- PoAlGaO4 (space group I-4m2): r²SCAN conduction-band effective mass 0.49 m_e
- YNbO4 (yttrium niobate) (space group No. 13): GGA-PBEsol conduction-band effective mass 1.83 m_e
- SnWS4 (space group No. 187): TASK conduction-band effective mass 0.62 m_e
- Ga2ZnTe2Se2 (space group No. 5): PBEsol+U+D3(BJ)-ATM conduction-band effective mass 0.19 m_e